{"formula": "PdPbF6", "sg": "R-3m", "xc": "DFT-PBEsol", "calculated band gap [eV]": 1.26}